DFT results

Calculations on Hg_Zr in baddeleyite (zirconia) (μ_tot(q = -3) = 1 μB, μ_tot(q = -4) = 0 μB) with HISS (remark: one charge is never the lowest (negative U); it has rearranged away from the named sites; such values missed their lab check) yield a ΔE_rel at q = -3, initial geometry q = -4 of 1.46 eV, a dimensionless Huang–Rhys coupling constant S for the defect relaxing in charge state -3 from its charge -4 geometry of 97, a ħΩ (charge -3, -3/-4 configuration coordinate) of 13 meV, a ΔE_rel at q = -4, initial geometry q = -3 of 1.66 eV, a dimensionless Huang–Rhys coupling constant S for the defect relaxing in charge state -4 from its charge -3 geometry of 82 and a ħΩ (charge -4, -3/-4 configuration coordinate) of 18 meV.